First-principles data

ScFe₆Ga₆ (Immm, No. 71) by DFT (r2SCAN) → mean Bader basin volume (Sc) 11.2 Å³, mean Bader basin volume (Fe) 12.6 Å³, mean Bader basin volume (Ga) 15.5 Å³
WIr₂Zn (P4/mmm, No. 123) by DFT (r2SCAN) → mean Bader basin volume (W) 12.5 Å³, mean Bader basin volume (Ir) 17.2 Å³, mean Bader basin volume (Zn) 10.3 Å³
GaSiTe3 (C2/m) by r2SCAN+rVV10 → mean Bader basin volume (Ga) 17.7 Å³, mean Bader basin volume (Si) 16.3 Å³, mean Bader basin volume (Te) 40.0 Å³
Ti₅CrSb₂ (I4/mcm, No. 140) by DFT (r2SCAN) → mean Bader basin volume (Ti) 12.7 Å³, mean Bader basin volume (Cr) 19.8 Å³, mean Bader basin volume (Sb) 29.2 Å³
WMo3Se2S6 (P3m1) by r2SCAN+rVV10 → mean Bader basin volume (W) 12.9 Å³, mean Bader basin volume (Mo) 12.8 Å³, mean Bader basin volume (Se) 22.9 Å³, mean Bader basin volume (S) 21.2 Å³
FeCoPd₄ (P4/mmm, No. 123) by DFT (r2SCAN) → mean Bader basin volume (Fe) 10.6 Å³, mean Bader basin volume (Co) 10.8 Å³, mean Bader basin volume (Pd) 15.6 Å³
MnPd2Au2 (C2/m) by DFT (r2SCAN) → mean Bader basin volume (Mn) 11.0 Å³, mean Bader basin volume (Pd) 16.1 Å³, mean Bader basin volume (Au) 18.3 Å³
LaIn₃S₆ (P2₁/m, No. 11) by DFT (r2SCAN) → mean Bader basin volume (La) 20.0 Å³, mean Bader basin volume (In) 15.7 Å³, mean Bader basin volume (S) 26.5 Å³
Ni₃Ge₂ (R3̄m, No. 166) by DFT (r2SCAN) → mean Bader basin volume (Ni) 11.2 Å³, mean Bader basin volume (Ge) 15.5 Å³
Y₄CrGa₁₂ (Im3̄m, No. 229) by DFT (r2SCAN) → mean Bader basin volume (Y) 15.7 Å³, mean Bader basin volume (Cr) 14.5 Å³, mean Bader basin volume (Ga) 20.2 Å³
RbCaLaBr6 (P-31c) by r2SCAN+rVV10 → mean Bader basin volume (Rb) 29.8 Å³, mean Bader basin volume (Ca) 13.7 Å³, mean Bader basin volume (La) 21.8 Å³, mean Bader basin volume (Br) 45.2 Å³
C16H14OS (Pc) by r2SCAN+rVV10 → mean Bader basin volume (C) 10.5 Å³, mean Bader basin volume (H) 6.6 Å³, mean Bader basin volume (O) 14.6 Å³, mean Bader basin volume (S) 26.4 Å³
FePt₂ (Immm, No. 71) by DFT (r2SCAN) → mean Bader basin volume (Fe) 9.8 Å³, mean Bader basin volume (Pt) 16.8 Å³
InIr₃Te₅ (P2/m, No. 10) by DFT (r2SCAN) → mean Bader basin volume (In) 20.7 Å³, mean Bader basin volume (Ir) 21.5 Å³, mean Bader basin volume (Te) 25.4 Å³
K₂Li₂ThSe₄ (C2/m, No. 12) by r2SCAN+rVV10 → mean Bader basin volume (K) 22.5 Å³, mean Bader basin volume (Li) 3.6 Å³, mean Bader basin volume (Th) 21.9 Å³, mean Bader basin volume (Se) 41.6 Å³
LaGa₂Al₂ (P4/nmm, No. 129) by DFT (r2SCAN) → mean Bader basin volume (La) 23.6 Å³, mean Bader basin volume (Ga) 26.8 Å³, mean Bader basin volume (Al) 12.8 Å³
Y₆Rh₅Ir (Cmmm, No. 65) by DFT (r2SCAN) → mean Bader basin volume (Y) 14.4 Å³, mean Bader basin volume (Rh) 25.0 Å³, mean Bader basin volume (Ir) 27.8 Å³
MgHfCo₂ (P4/mmm, No. 123) by DFT (r2SCAN) → mean Bader basin volume (Mg) 5.2 Å³, mean Bader basin volume (Hf) 14.4 Å³, mean Bader basin volume (Co) 19.4 Å³
Na₂NpTaN₄ (P2/m, No. 10) by DFT (r2SCAN) → mean Bader basin volume (Na) 8.4 Å³, mean Bader basin volume (Np) 15.7 Å³, mean Bader basin volume (Ta) 10.5 Å³, mean Bader basin volume (N) 15.7 Å³
LaNi9Si2 (I41/amd) by DFT (r2SCAN) → mean Bader basin volume (La) 18.8 Å³, mean Bader basin volume (Ni) 11.9 Å³, mean Bader basin volume (Si) 11.0 Å³
TlBa₂YF₈ (I4̄m2, No. 119) by DFT (r2SCAN) → mean Bader basin volume (Tl) 27.6 Å³, mean Bader basin volume (Ba) 24.3 Å³, mean Bader basin volume (Y) 12.4 Å³, mean Bader basin volume (F) 15.4 Å³
Ba4N2ClF (R-3m) by r2SCAN+rVV10 → mean Bader basin volume (Ba) 27.0 Å³, mean Bader basin volume (N) 20.7 Å³, mean Bader basin volume (Cl) 32.6 Å³, mean Bader basin volume (F) 16.5 Å³
Cs₃ScSb₂Te₆ (C2/m, No. 12) by r2SCAN+rVV10 → mean Bader basin volume (Cs) 39.8 Å³, mean Bader basin volume (Sc) 12.3 Å³, mean Bader basin volume (Sb) 25.4 Å³, mean Bader basin volume (Te) 45.1 Å³
Sc₂Fe₃Ga (R3̄m, No. 166) by DFT (r2SCAN) → mean Bader basin volume (Sc) 11.5 Å³, mean Bader basin volume (Fe) 16.7 Å³, mean Bader basin volume (Ga) 18.1 Å³
Ba2SrV2O8 (R-3m) by DFT (r2SCAN) → mean Bader basin volume (Ba) 22.2 Å³, mean Bader basin volume (Sr) 17.9 Å³, mean Bader basin volume (V) 7.3 Å³, mean Bader basin volume (O) 15.4 Å³
NaTl (P63/mmc) by DFT (r2SCAN) → mean Bader basin volume (Na) 12.2 Å³, mean Bader basin volume (Tl) 47.1 Å³
K₃CoF₆ (C2/m, No. 12) by r2SCAN+U → mean Bader basin volume (K) 19.6 Å³, mean Bader basin volume (Co) 7.2 Å³, mean Bader basin volume (F) 16.1 Å³
Ba₃In₂Sn₂ (Immm, No. 71) by DFT (r2SCAN) → mean Bader basin volume (Ba) 33.0 Å³, mean Bader basin volume (In) 35.6 Å³, mean Bader basin volume (Sn) 49.6 Å³
LaFeSb₂ (Pmma, No. 51) by DFT (r2SCAN) → mean Bader basin volume (La) 23.2 Å³, mean Bader basin volume (Fe) 15.4 Å³, mean Bader basin volume (Sb) 31.9 Å³
BaInNbO₅ (C2/c, No. 15) by DFT (r2SCAN) → mean Bader basin volume (Ba) 24.3 Å³, mean Bader basin volume (In) 15.1 Å³, mean Bader basin volume (Nb) 8.9 Å³, mean Bader basin volume (O) 15.4 Å³
Ta6IrSn (Pm-3) by DFT (r2SCAN) → mean Bader basin volume (Ta) 16.3 Å³, mean Bader basin volume (Ir) 23.6 Å³, mean Bader basin volume (Sn) 20.8 Å³
Ba₃Pt₃Zn₈ (Immm, No. 71) by DFT (r2SCAN) → mean Bader basin volume (Ba) 28.2 Å³, mean Bader basin volume (Pt) 27.5 Å³, mean Bader basin volume (Zn) 18.8 Å³